Computed values

Crystal; System; Method; Remark; ⁶⁷Zn quadrupolar coupling constant C_Q [MHz]
a-InGaZnO4 (cooling rate 3 K/ps); Zn atom (bonded to 5 O at 1.96 to 2.21 Å), quenched structure 7, no defects; LAK on r2SCAN geometries; "such values missed their lab check; a learned potential made the glass"; -24.4